Computed values

HSE06 run on Y5InSe4 (110) [I4/m, No. 87], 12.9 Å film (remark: doubtful: it includes the strain energy of another functional's geometry) finished: specific surface energy = 0.7 J m⁻²
PBEsol run on Mn4Co6SiGe [Amm2, No. 38] finished: volume per atom = 11 Å³/atom
HSE06 run on hafnium oxide (010) [Pmn2_1, No. 31], 10.2 Å film finished: CBM depth below vacuum = 3.6 eV [expt.: HfO2 (phase not stated): electron affinity 2.5 eV]
LDA run on MgYAl4 (100) [Immm, No. 71], 4.5 Å film finished: work function Φ = 4.2 eV
HISS run on Ta3W, (110) surface slab, about 9 Å thick finished: DOS within ~0.2 eV of EF = 0.833 states/eV per atom
HSE06 run on SrMg2Ir4Si4 [I-42m, No. 121], germanium-on-silicon substitution, 1 in 12 finished: DOS within ~0.4 eV of EF = 0.322 states/eV per atom
PBE0 run on ZnPI [P2_1/m, No. 11] finished: computed energy band gap = 0.7 eV
r2SCAN run on Na4Al2Sc2Te3Se5 [Cm, No. 8] finished: E_form = -1.3 eV per atom
LDA run on orthorhombic manganese germanium nitride, antimony-on-germanium substitution, 1 in 8 finished: net spin magnetization integrated over the cell = 0.969 Bohr magnetons, largest atomic spin magnetic moment = 4.443 Bohr magnetons
HSE06 run on Sc3NiC4 (100) [Immm, No. 71], 3.4 Å film finished: work function Φ = 3.1 eV
HSE06 run on Cs2HfBrI5 [I4mm, No. 107], neutral iodine antisite on the hafnium site, 36-atom cell finished: computed energy gap between occupied and unoccupied states = 1.028 eV, net spin magnetization integrated over the cell = 1 Bohr magnetons, largest atomic spin magnetic moment = 0.283 Bohr magnetons
vdW-DF3-opt2 run on 1T-tantalum disulfide [P-3m1, No. 164], lead-on-tantalum substitution, 1 in 18 (remark: doubtful: the cells may differ in a second way, such as a distortion that only some of them made, so their differences needn't come from the stated change) finished: DOS within ~0.4 eV of EF = 0.427 states/eV per atom
EAM (force field) run on WCu4Al3 [P4/mmm] (remark: doubtful: it relaxed to a cell whose proportions differ from the given one's by over 8%) finished: lowest zone-centre optic mode frequency (negative when imaginary) = 59.84 cm-1
WC run on Ba2NH [P-3m1], (11-20) surface, 5.8 Å film finished: CBM depth below vacuum = 1.2 eV
r2SCAN run on Au2AgCuIn2 [P-4m2, No. 115], neutral gold antisite on the silver site, 24-atom cell finished: mean outward NN displacement Δr around the defect = -0.019 Å, largest host-atom relaxation distance = 0.115 Å
MN15-L run on CdFeC2O6 [R-3] finished: largest atomic spin magnetic moment = 3.755 Bohr magnetons
WC run on MgNi2In4 (10-11) [R-3m, No. 166], 11.1 Å film finished: work function Φ = 3.8 eV
PET-OMat-S (machine-learned potential) run on Nb2Mo6CN7 [P3m1, No. 156] finished: E_form = -0.6 eV per atom
HSE06 run on Ag7Al [I4/mmm], (100) surface, 10.1 Å film finished: work function Φ = 4.2 eV
PBEsol run on MgCdHg3S5 [R3m, No. 160] finished: lowest zone-centre optic mode frequency (negative when imaginary) = 19.89 cm-1
LDA run on SrScPO [Pmc21], Cl substituting for O, 1 in 8 (remark: doubtful: it includes the strain energy of another functional's geometry) finished: energy of substitution = 3.6 eV
r2SCAN+D3(BJ) run on ordered SnS1.5Te0.5 [Pm, No. 6], germanium-on-tin substitution (site 2 of 4), 1 in 8 finished: energy of substitution = 1.1 eV
PET-MAD-S 1.6 (machine-learned potential) run on CaAg2ZnF8 [C2/m, No. 12] finished: bulk modulus B = 73 GPa
SevenNet-0 (machine-learned potential) run on CoPdNi4 [P3m1, No. 156] finished: bulk modulus B = 202 GPa